DFT results

crystal; system; theory; remark; result
reaction Ni(iPr-dad)* → Ni* + iPr-dad* on Al-terminated NiAl(100); iPr-dad: 1,4-diisopropyl-1,4-diazabutadiene; rev-vdW-DF2; "this method missed its lab check; the saddle has no imaginary mode on a rigid slab; the barrier may be too low, as DFT didn't follow the whole path; an earlier saddle may be higher"; activation energy (Ea) relative to the adsorbed reactant state 0.77 eV
reaction Ir(CH2CHCHCH2)(Cp)* → Ir(CH2CHCCH2)(Cp)* + H* on Ir(111) precovered with 1.9 (Cp) per nm²; cell cross-section 1.61 nm^2; rev-vdW-DF2; "this method missed its lab check on clean surfaces' barriers; the layer has a lower arrangement that the search missed"; activation energy (Ea) relative to the adsorbed reactant state 0.31 eV
decomposition of adsorbed MoBr3 to adsorbed MoBr2 and adsorbed Br on silicon-terminated Mo3Si(110) with 17.7 preadsorbed silicon atoms per square nanometer; cell cross-section 1.35 nm^2; rev-vdW-DF2; "this method missed its lab check on clean surfaces' barriers; the surface itself rearranges; an adsorbed state may be short-lived; the search may have missed a lower arrangement of the layer"; activation energy (Ea) relative to the adsorbed reactant state 0.14 eV
the reaction HCOOH* → HCO* + OH* on Mo(110) precovered with 1.7 (CH3)3CN per nm²; 1.75 nm² cell; rev-vdW-DF2; this method missed its lab check on clean surfaces' barriers; "activation energy (Ea) relative to the adsorbed reactant state 0.27 eV; reverse barrier referenced to the products adsorbed separately 1.79 eV"
Si3H8* → SiH3SiH2SiH2* + H* on the Ni-terminated (100) surface of δ-Ni2Si (b < a < c setting) with 2.9 CH2CHCH2/nm² preadsorbed; cell cross-section 1.05 nm^2; optB88-vdW//rev-vdW-DF2; "the same calculation in rev-vdW-DF2 missed its lab check on clean surfaces' barriers; the layer rearranges into a higher form than its reference, and a lower one may exist; an adsorbate has partly split; it may split as it lands"; activation energy (Ea) relative to the adsorbed reactant state 0.38 eV
reaction Ru(C2H5)Cp(CO)2* → Ru(C2H5)(CO)2* + (Cp)* on Ru(0001) precovered with 3.8 NH per nm²; cell cross-section 1.59 nm^2; rev-vdW-DF2; "this method missed its lab check on clean surfaces' barriers; DFT didn't follow the whole path"; "activation energy (Ea) relative to the adsorbed reactant state 0.59 eV; Ea,app (from the gas-phase reactant) -1.74 eV"
conversion of the ring species cyclo[C(CH2CH3)CH(O)CHCHCH]* to cyclo[C(CHCH3)CH(O)CHCHCH]* with release of H* onto Rh(100); -; RPBE//rev-vdW-DF2; -; activation energy (Ea) relative to the adsorbed reactant state 0.49 eV
Mo(CO)* → Mo* + CO* on the Mo/N-terminated β-Mo2N(001) surface; -; r²SCAN+rVV10//rev-vdW-DF2; "the same calculation in rev-vdW-DF2 missed its lab check; an earlier saddle may be higher"; activation energy (Ea) relative to the adsorbed reactant state 0.42 eV